First-principles data

| Crystal | Symmetry | System | Functional | Remark | Result |
|---|---|---|---|---|---|
| MgF2(110) | - | reaction Mg(en)* + 2 F* → Mg vacancy + MgF2(en)(g) (en = ethylenediamine) at a top Mg atom (originally bonded to 5 F), 1.58 nm² cell | RPBE//r²SCAN+rVV10 | not checked against measurements | E_des(etch product) 4.17 eV |
| gas-phase ligand exchange via proton transfer RuF5 + CH3CH(CH3)OH → Ru(CH3CH(CH3)O)F4 + HF | - | - | ωB97M-V//ωB97X-D3(BJ) | - | Eckart tunneling correction factor for the highest transition state at 100 °C 1; Eckart tunneling correction factor for the highest transition state at 200 °C 1; Eckart tunneling correction factor for the highest transition state at 300 °C 1; Eckart tunneling correction factor for the highest transition state at 400 °C 1 |
| Mo(110) surface with a 1/2 ML (2×1) oxygen overlayer in threefold sites | - | C atom (in C2H6N; bonded to 3 H and N; C-N 1.46 Å) of reacted Ta(NMe2)5 (split into C8H24N4Ta (on Mo and O) and C2H6N (on Mo)), areal coverage of 0.89 per square nanometer | RPBE ΔSCF on r²SCAN+rVV10 geometries | not checked against measurements; other products may be lower | C 1s binding energy plus the adsorbate-free surface's work function, minus the 1s binding energy of C bonded to 3 H and N in gas-phase Ta(NMe2)5 -0.42 eV |
| bare (100) surface of MgO | - | ordered monolayer of the sulfonic acid C4H10O3S (R-SO3H → RSO3* + H*, R = butyl, H* on a surface anion) | rev-vdW-DF2 | this kind of calculation missed its lab check | surface coverage that minimizes the energy per molecule (out of 3.25, 3.79 and 4.55) 3.25 molecules/nm² |
| clean Pt(111) | - | reaction AlMe2(OiPr) → AlMe(OiPr)* + Me* (dissociative adsorption), 1.07 nm² simulation cell | RPBE//r²SCAN+rVV10 | r2SCAN+rVV10 missed its lab check on barriers; a higher saddle may lie on the way; a lower path may exist; its electronic state is in doubt; the saddle covers only a later part of the step; the saddle covers only part of the step | activation energy of the reverse reaction 0.39 eV |
| In3AlAs4 | P-43m | Li on In's site, an ordered alloy, with the pure elements as reservoirs | r²SCAN+rVV10 with HSE06 band edges | not checked against measurements | formation energy with the Fermi level at midgap 1.07 eV; ground-state defect charge for EF − EV = Eg/2 -2 e |
| NiSi | Pnma | I migration by the interstitial mechanism, at rest I takes a site of Si and pushes that atom out | r2SCAN | not checked against measurements; the lowest interstitial has a host atom off its site, which may take a high barrier to reach; the small cell strains the interstitial, raising its energy; the small cell strains the saddle, raising its energy | [010] migration barrier ΔE_mig without zero-point vibrational energy (ZPVE) 2.22 eV; Em along [010] (with ZPE) 2.21 eV |
| an O vacancy near the interface of SiO2 on Si(111) | - | 0.6 Å into the amorphous SiO2 from interface 1, at a site bonded to 2 Si, Fermi level at the VBM of Si, against O2 molecules | r2SCAN | one site in one model; not checked against measurements | defect formation energy in charge state +1 6.28 eV; defect formation energy in charge state 0 5.13 eV |